Ga5AlP2As4 (R3)
functional: DD-r2SCANH
computed smallest direct gap: 1.786 eV